Simulation summary

AuCrS4 (space group P2/m, no. 10) by r²SCAN → nearest-neighbour S–S distance 2.10 Å, first-neighbor distance r(Au–S) 2.37 Å, first-neighbor distance r(Cr–S) 2.41 Å
TlI-type AgCl (space group Cmcm) by r²SCAN → mean Bader atomic volume of silver 18.1 Å3, mean Bader atomic volume of chlorine 22.8 Å3
Cd7Te8Zn (space group F-43m, no. 216) by r²SCAN+rVV10 → density-of-states mass of conduction electrons 0.098 m_e, conduction-band effective DOS at 300 K 7.7e+17 cm^-3, energy separation to the next conduction band 0.84 eV, hole mass 0.59 m_e, density of states effective mass of holes 1.8 m_e, effective density of states in the valence band at 300 K 5.9e+19 cm^-3
Zr3Fe2In3 (space group P-62m) by r²SCAN → ε″ (interband, 0.5 eV) 63, ε″ (interband, 0.75 eV) 42, ε″ (interband, 1 eV) 29, ε″ (interband, 1.25 eV) 32, ε″ (interband, 1.5 eV) 28, ε″ (interband, 2 eV) 19
MgO11P4 (space group P21/c, no. 14) by r²SCAN shifted to the HSE06 gap → long-wavelength index of refraction 1.54, ion-clamped dielectric constant 2.38, n(589 nm) 1.55, long-wavelength birefringence 0.035, double refraction for 589 nm light 0.036, reciprocal dispersive power 84
K3YPu2Se6 (space group C2/m) by r²SCAN+rVV10 shifted to the HSE06 gap → calculated blueshift of the absorption onset from the bandgap 0.21 eV, direct-transition absorption onset at α = 10 × 10⁴ cm⁻¹ 3.73 eV, direct absorption coefficient at 589 nm 0.00 per μm, theoretical maximum power conversion efficiency of a 0.5 μm thick solar cell from direct absorption 7.6 %
orthorhombic Ba2Cu3O7Tm by r²SCAN → ⟨q_Bader⟩(Ba) 1.55 e, ⟨q_Bader⟩(Tm) 2.22 e, ⟨q_Bader⟩(Cu) 1.12 e, ⟨q_Bader⟩(O) -1.24 e
AlAuGa2Sr (space group Imm2, no. 44) by r²SCAN → ⟨q_Bader⟩(Sr) 1.39 e, ⟨q_Bader⟩(Au) -1.82 e, ⟨q_Bader⟩(Ga) -0.41 e, ⟨q_Bader⟩(Al) 1.24 e
GeHf2Ir (space group P21/m, no. 11) by r²SCAN → compression modulus 152 GPa
Pd2ZrSb (space group P63/mmc) by r²SCAN → worst-axis resistivity scaling figure of merit ρ_0 × λ 43.2 ×10⁻¹⁶ Ω m²
ZrSe2 (space group P63/mmc) by r²SCAN+rVV10 → first-neighbor distance r(Zr–Se) 2.68 Å
SSbY2 (space group R-3m, no. 166) by r²SCAN+rVV10 (remark: metallic, and in good metals electrons carry most of the heat) → bulk modulus divided by modulus of rigidity 1.60, longitudinal acoustic velocity 5.15 km s⁻¹, S-wave velocity V_S 3.01 km s⁻¹, Debye velocity 3.34 km s⁻¹, Debye temperature θ_D 339 K, minimum lattice thermal conductivity κ_min 0.73 W/(m·K)